| Crystal | Space group | Case | Method | Remark | Result |
|---|---|---|---|---|---|
| chalcopyrite CdSiSb2 | - | - | r²SCAN | - | hole mass (harmonic mean over directions) 0.087 m_e; shear modulus (Hill average) 25.93 GPa; Young's modulus (Hill average) 66.58 GPa; elastic constant C11 76.86 GPa; elastic constant C12 37.92 GPa; elastic constant C13 40.70 GPa |
| monoclinic Ba2WO3F4 | Cc | - | PBEsol | doubtful | hole mass (harmonic mean over directions) 2.555 m_e |
| Mg4TeSeCl4 | C2/m | - | rev-vdW-DF2 | doubtful | hole mass (harmonic mean over directions) 0.393 m_e |
| orthorhombic BaCuAuP4 | Fdd2 | - | r²SCAN | - | hole mass (harmonic mean over directions) 0.316 m_e; energy of mixing from BaAu2P4 and BaCu2P4 in the Fddd structure -2.070 meV/atom |
| ZrTi2Sn2S10 | C2/m | sheet, 1 layer | r2SCAN+D3(BJ) | - | hole mass (harmonic mean over directions) 0.425 m_e |
| Cs2CuAs | Cmcm | - | MS-PBEl | - | hole mass (harmonic mean over directions) 1.309 m_e |
| monoclinic La2In2Zn2TeSe5 | Pm | - | r²SCAN | - | hole mass (harmonic mean over directions) 0.591 m_e; shear modulus (Hill average) 13.62 GPa; Young's modulus (Hill average) 33.43 GPa; energy of mixing from LaInZnTe3 and LaInZnSe3 in the P21/m structure 7.290 meV/atom; Poisson's ratio (Hill average) 0.227; longitudinal speed of sound in a polycrystal 2.759 km/s |
| orthorhombic silver antimony sulfide | Pnma | - | PBEsol | - | hole mass (harmonic mean over directions) 1.643 m_e |